Computed values

Q: What does r2SCAN give for an O atom (bonded to 2 Ga and 1 Zn; 2.71 Å from the defect) at an O vacancy holding two H (charge 0; as two H on metals; the missing O was bonded to 2 Ga and 1 Zn; nearest metals Ga at 1.7 Å, Ga at 1.9 Å, Zn at 3.4 Å, In at 3.9 Å and Ga at 4.1 Å) in amorphous InGaZnO4 of low density (5.24 g/cm³) (remark: such values missed their lab check; a learned potential made the glass)?
A: The quadrupole coupling C_Q of ¹⁷O is 4.87 MHz and the field-gradient asymmetry η is 0.75.

Q: What does r2SCAN give for an O atom (bonded to 1 In and 2 Ga at 1.78 to 2.11 Å) in indium gallium oxide (amorphous, 1 In per 1 Ga) (quenched sample no. 3, free of defects) (remark: such values missed their lab check; a learned potential made the glass)?
A: The quadrupole coupling C_Q of ¹⁷O is 3.90 MHz and the field-gradient asymmetry η is 0.55.

Task: estimate the LAK on r2SCAN geometries result for an O atom (bonded to 4 In; to 4 In and 1 Zn without the defect; 2.82 Å from the defect) at an O vacancy holding one H (charge +1; as H on metal; the missing O was bonded to 2 In, 1 Ga and 1 Zn; nearest metals Zn at 2.0 Å, In at 2.1 Å, Ga at 2.3 Å, In at 2.5 Å and Zn at 3.2 Å) in amorphous In-Ga-Zn oxide (In:Ga:Zn = 3:1:2) (remark: such values missed their lab check; a learned potential made the glass).
Answer: quadrupole coupling C_Q of ¹⁷O -2.27 MHz

Q: What does LAK on r2SCAN geometries give for an O atom (bonded to 1 In and 3 Zn at 1.95 to 2.10 Å) in non-crystalline In–Ga–Zn oxide with [In]:[Ga]:[Zn] = 2:1:2 (quenched sample no. 4, free of defects) (remark: such values missed their lab check; a learned potential made the glass)?
A: The quadrupole coupling C_Q of ¹⁷O is -1.93 MHz.

Task: estimate the r2SCAN result for an O atom (bonded to 4 In; to 3 In without the defect; 3.54 Å from the defect) at an O vacancy holding one H (charge -1; as H on metal; the missing O was bonded to 3 In and 1 Ga; nearest metals Ga at 1.3 Å, In at 1.7 Å, In at 2.6 Å, In at 2.6 Å and In at 3.7 Å) in indium gallium oxide (amorphous, 3 In per 1 Ga) (remark: such values missed their lab check; a learned potential made the glass; metals trap two of the electrons, and in HSE06 such forms are almost never as stable as charge +1).
Answer: quadrupole coupling C_Q of ¹⁷O -2.54 MHz and field-gradient asymmetry η 0.55

Task: estimate the HSE06 on r2SCAN geometries result for an O atom (bonded to 1 In and 2 Ga at 1.85 to 2.15 Å) in non-crystalline In–Ga–Zn oxide with [In]:[Ga]:[Zn] = 2:2:1 (quenched sample no. 4, free of defects) (remark: such values missed their lab check; a learned potential made the glass).
Answer: quadrupole coupling C_Q of ¹⁷O 6.00 MHz

Task: estimate the LAK on r2SCAN geometries result for an O atom (bonded to 2 In and 2 Zn; 2.72 Å from the defect) at an O vacancy holding two H (charge +2; as one H on metal and a hydroxyl; the missing O was bonded to 1 In and 3 Zn; nearest metals Zn at 1.9 Å, Zn at 2.0 Å, Zn at 2.4 Å, In at 2.6 Å and Ga at 3.1 Å) in amorphous In-Ga-Zn oxide (In:Ga:Zn = 1:1:4) (remark: such values missed their lab check; a learned potential made the glass).
Answer: quadrupole coupling C_Q of ¹⁷O 2.08 MHz

Task: estimate the LAK on r2SCAN geometries result for an O atom (bonded to 2 Ga and 1 Zn; 2.78 Å from the defect) at interstitial H (charge -1; as H on metal; nearest metals Ga at 1.5 Å, Ga at 2.0 Å, Ga at 3.2 Å, Zn at 3.3 Å and Ga at 3.6 Å) in gallium zinc oxide (amorphous, 5 Ga per 1 Zn) (remark: such values missed their lab check; a learned potential made the glass; usually not the lowest form at this charge; includes a lasting rearrangement of the glass).
Answer: quadrupole coupling C_Q of ¹⁷O 4.59 MHz

Q: What does r2SCAN give for an O atom (bonded to 3 In and 1 Ga; 3.31 Å from the defect) at interstitial H (charge +1; as a hydroxyl; nearest metals Zn at 2.4 Å, Ga at 2.5 Å, In at 2.6 Å, In at 2.9 Å and Ga at 3.0 Å) in amorphous In-Ga-Zn oxide (In:Ga:Zn = 3:2:1) (remark: such values missed their lab check; a learned potential made the glass)?
A: The quadrupole coupling C_Q of ¹⁷O is -1.92 MHz and the field-gradient asymmetry η is 0.87.

Task: estimate the LAK on r2SCAN geometries result for an O atom (bonded to 1 In and 3 Zn; 3.76 Å from the defect) at an O vacancy (charge 0; the missing O was bonded to 3 In; nearest metals In at 1.8 Å, In at 1.9 Å, In at 2.3 Å, Zn at 3.1 Å and Zn at 3.2 Å) in amorphous In-Zn oxide (In:Zn = 1:5) (remark: such values missed their lab check; a learned potential made the glass).
Answer: quadrupole coupling C_Q of ¹⁷O -2.30 MHz

Q: What does r2SCAN give for an O atom (bonded to 3 Ga; 3.72 Å from the defect) at an O vacancy holding two H (charge +2; as one H on metal and a hydroxyl; the missing O was bonded to 2 Ga and 1 Zn; nearest metals Ga at 1.7 Å, Zn at 1.9 Å, Ga at 2.5 Å, Ga at 3.1 Å and In at 3.5 Å) in non-crystalline In–Ga–Zn oxide with [In]:[Ga]:[Zn] = 1:3:2 (remark: such values missed their lab check; a learned potential made the glass)?
A: The quadrupole coupling C_Q of ¹⁷O is 6.53 MHz and the field-gradient asymmetry η is 0.58.

Q: What does r2SCAN with semicore states give for an O atom (bonded to 3 In and 1 Ga at 1.93 to 2.41 Å) in non-crystalline In–Ga–Zn oxide with [In]:[Ga]:[Zn] = 2:3:1 (quenched sample no. 2, free of defects) (remark: such values missed their lab check; a learned potential made the glass)?
A: The quadrupole coupling C_Q of ¹⁷O is 1.36 MHz.